First-principles data

alpha-Ti [P63/mmc] by anisotropic Eliashberg theory in r²SCAN -> superconducting transition temperature from anisotropic Eliashberg theory in r2SCAN, including any correction for spin-orbit coupling 2.4 K
Sc3Se2S2 [C2/m] by anisotropic Eliashberg theory in r²SCAN -> superconducting transition temperature from anisotropic Eliashberg theory in r2SCAN, including any correction for spin-orbit coupling 0.0 K
L21 ErCu2In by anisotropic Eliashberg theory in r²SCAN -> superconducting transition temperature from anisotropic Eliashberg theory in r2SCAN, including any correction for spin-orbit coupling 0.0 K
Zr3GeO [Cmcm] by anisotropic Eliashberg theory in r²SCAN -> superconducting transition temperature from anisotropic Eliashberg theory in r2SCAN, including any correction for spin-orbit coupling 0.1 K
Ti3Cu2 [I4/mmm] by anisotropic Eliashberg theory in r²SCAN -> superconducting transition temperature from anisotropic Eliashberg theory in r2SCAN, including any correction for spin-orbit coupling 23.2 K
BaCd4Ge2 [P42/mnm], spin-orbit: if heavy by anisotropic Eliashberg theory in r²SCAN -> superconducting transition temperature from anisotropic Eliashberg theory in r2SCAN, including any correction for spin-orbit coupling 3.4 K
Ti2Ge3Si [Amm2], spin-orbit: if heavy by anisotropic Eliashberg theory in r²SCAN -> superconducting transition temperature from anisotropic Eliashberg theory in r2SCAN, including any correction for spin-orbit coupling 0.0 K
Y4ZnS3 [R-3m], spin-orbit: if heavy by anisotropic Eliashberg theory in r²SCAN -> superconducting transition temperature from anisotropic Eliashberg theory in r2SCAN, including any correction for spin-orbit coupling 1.9 K